First-principles data

[HSE06 hybrid DFT] BiIn2Se4 [P4/nnc]: calculated band gap = 2.29 eV
[r²SCAN+rVV10] BaAl2Te4 [Cccm]: elastic constant (C44) = 11.4 GPa, elastic constant (C55) = 15.1 GPa, elastic constant (C66) = 20.4 GPa
[r²SCAN+SOC] AuIrS2 [C2/c]: r2SCAN gap with the coupling = 0.79 eV
[r2SCAN meta-GGA] Sn2GeSi [I-42d]: bulk over shear modulus = 1.50, longitudinal sound speed = 4.71 km/s, transverse sound speed = 2.80 km/s, mean sound speed = 3.10 km/s, Debye temperature = 304 K, minimum lattice thermal conductivity = 0.62 W/(m K)
[r2SCAN meta-GGA] Li6NiH8 [Fm-3m]: mean electron effective mass = 0.58 m_e
[r2SCAN meta-GGA] Cr2Pd2C [R-3m]: largest spin moment within a sphere = 1.89 μB
[r2SCAN meta-GGA] LuCu2ScO2Se2 [P4mm]: hole mass (in the ab plane) = 0.58 m_e, hole mass (along c) = 2.9 m_e
[r2SCAN meta-GGA] In8Bi [I4/mmm]: calculated band gap with spin-orbit coupling = 0.00 eV
[r²SCAN+rVV10] PtOF2 [Pca2_1]: mean Bader charge (Pt) = 1.86 e, mean Bader charge (O) = -0.84 e, mean Bader charge (F) = -0.51 e
[r2SCAN meta-GGA] Mg2Rh3Te [P-3m1]: formation energy = -0.47 eV/atom
[r2SCAN meta-GGA] BaInGa2Sn [Imm2]: mean interband ε2 from 800 to 2500 nm = 32
[r2SCAN meta-GGA] Ta14W [P4_2/mnm]: plasma frequency = 1.69 eV, rms Fermi velocity = 1.78 ×10⁵ m/s, resistivity times mean free path = 34.1 ×10⁻¹⁶ Ω m², lowest plasma frequency = 1.64 eV, highest plasma frequency = 1.79 eV, resistivity times mean free path along best axis = 31.4 ×10⁻¹⁶ Ω m²
[HSE06 hybrid DFT] Sr2AcPaP4 [P2/m]: calculated least direct gap = 0.91 eV, calculated band gap with spin-orbit coupling = 0.71 eV, calculated least direct gap with spin-orbit coupling = 0.82 eV
[r2SCAN meta-GGA] Y2SiS [I4_1/amd]: formation energy = -1.62 eV/atom
[r2SCAN meta-GGA] Ba2SrAg2 [P4/mbm]: shear modulus = 10.0 GPa, Young's modulus = 25.8 GPa, Poisson ratio = 0.29, density = 4.98 g/cm³, hydrostatic bulk modulus = 20.7 GPa, universal anisotropy index = 0.47
[r2SCAN meta-GGA] Sc4CuGa [Cm]: quadrupole coupling size (Ga) = 31.5 MHz, highest NQR line (Ga) = 16.7 MHz
[r²SCAN+rVV10] La3SeS2 [P-3m1]: colour CIELAB (L*) = 61, colour CIELAB (a*) = 28, colour CIELAB (b*) = 15, colour CIELAB (C*) = 31
[r2SCAN meta-GGA] Co2VIn [P4/mmm]: calculated band gap = 0.00 eV
[r2SCAN meta-GGA] CaCu4Zn4 [I4/m]: electrons per atom (filled shells, Cu 3d) = 9.8, band centre from the Fermi level (filled shells, Cu 3d) = -3.23 eV, electrons per atom (filled shells, Zn 3d) = 10, band centre from the Fermi level (filled shells, Zn 3d) = -7.49 eV
[r2SCAN meta-GGA] Ca2CuAu3Sn4 [P-4m2]: electrons per atom (filled shells, Cu 3d) = 9.8, band centre from the Fermi level (filled shells, Cu 3d) = -2.94 eV, electrons per atom (filled shells, Au 5d) = 9.7, band centre from the Fermi level (filled shells, Au 5d) = -5.16 eV, electrons per atom (filled shells, Sn 5s) = 1.6, band centre from the Fermi level (filled shells, Sn 5s) = -7.50 eV
[r2SCAN meta-GGA] Ba4Ag2O [I4/mmm]: mean Bader basin volume (Ba) = 32.4 Å³, mean Bader basin volume (Ag) = 50.1 Å³, mean Bader basin volume (O) = 17.4 Å³
[r2SCAN meta-GGA] Ca2CrN3 [P-1]: electron density of states mass = 3.1 m_e, effective density of conduction states at 300 K = 1.4e+20 per cm³, distance to the next conduction band = 0.49 eV, hole mass = 3.0 m_e, hole density of states mass = 4.2 m_e, effective density of valence states at 300 K = 2.2e+20 per cm³
[r2SCAN meta-GGA] TiNb2C3 [C2/m]: colour CIELAB (L*) = 66, colour CIELAB (a*) = 4, colour CIELAB (b*) = -2, colour CIELAB (C*) = 5
[r2SCAN meta-GGA] Sc4Pd5Pt4 [I4/m]: interband ε2 (0.5 eV) = 64, interband ε2 (0.75 eV) = 35, interband ε2 (1 eV) = 23, interband ε2 (1.25 eV) = 27, interband ε2 (1.5 eV) = 28, interband ε2 (2 eV) = 22
[r2SCAN meta-GGA] TaPd6Ga [P4/mmm]: electrons per atom (filled shells, Ga 4p) = 2.0, band centre from the Fermi level (filled shells, Ga 4p) = -4.14 eV
[r2SCAN meta-GGA] SrPt4B [P6/mmm]: reflectance (450 nm) = 49 %, reflectance (550 nm) = 57 %, reflectance (633 nm) = 57 %, reflectance (650 nm) = 56 %
[r²SCAN+rVV10] CuSc6I10 [P-1]: plasma frequency = 1.19 eV, rms Fermi velocity = 1.83 ×10⁵ m/s, resistivity times mean free path = 66.5 ×10⁻¹⁶ Ω m², lowest plasma frequency = 0.89 eV, highest plasma frequency = 1.39 eV, resistivity times mean free path along best axis = 49.1 ×10⁻¹⁶ Ω m²
[r2SCAN meta-GGA] Sc6Co2Ir [Immm]: formation energy = -0.39 eV/atom
[r2SCAN meta-GGA] YRh2Zn4 [P4_2/mnm]: states at the Fermi level per eV per atom of its element (Y 4d) = 0.55, states at the Fermi level per eV per atom of its element (Rh 4d) = 0.42, states at the Fermi level per eV per atom of its element (Zn 3d) = 0.012
[r²SCAN+rVV10] C14H14BrFO [P1]: elastic constant (C24) = 0.4 GPa, elastic constant (C25) = -0.7 GPa, elastic constant (C26) = 7.8 GPa, elastic constant (C34) = -1.5 GPa, elastic constant (C35) = -1.0 GPa, elastic constant (C36) = -0.8 GPa
[r2SCAN meta-GGA] AgAl5Se8 [C2]: shear modulus = 22.4 GPa, Young's modulus = 57.0 GPa, Poisson ratio = 0.27, density = 4.17 g/cm³, hydrostatic bulk modulus = 41.4 GPa, universal anisotropy index = 0.85
[r2SCAN meta-GGA] CaAu2Sn [P63/mmc] (remark: metallic, and in good metals electrons carry most of the heat): bulk over shear modulus = 2.85, longitudinal sound speed = 3.27 km/s, transverse sound speed = 1.60 km/s, mean sound speed = 1.79 km/s, Debye temperature = 189 K, minimum lattice thermal conductivity = 0.45 W/(m K)